Calculated properties

HSE06 hybrid DFT run on Zn_Si defect near the interface between amorphous SiO2 and the amorphous InGaZnO4 beneath it, 4-coordinated site (all O) in amorphous SiO2, 2.3 Å away from interface 1 (remark: one site in one model; includes a wider rearrangement of the stack; involves a charge at which the stack's own anions bond to each other; not converged with the cell's size; this method missed its lab check; includes rebonding) finished: vertical trap level E_T − E_V(a-InGaZnO4) for charge +2 → +1 = 2.98 eV, Franck-Condon relaxation energy in charge state +1 after the vertical transition from +2 = 2.08 eV, mass-weighted distortion ΔQ (+2/+1) = 12.7 amu^½ Å